Computed values

Crystal, Space group, Method, Density of electronic states g(E) within roughly 0.4 eV on either side of the Fermi level [states/eV per atom]
B1 C1 Mn4, No. 97, LDA, 1.153